r2SCAN+U run on NbO₆V₂ [P1] finished: magnetization M = 0.00 μB per atom